DFT results

Formula & Method & Interface distance d_int [angstrom] \\
\hline
Nb(110) coating on tetragonal zirconia-structured ZrO2(001) & r2SCAN+rVV10 & 1.40 \\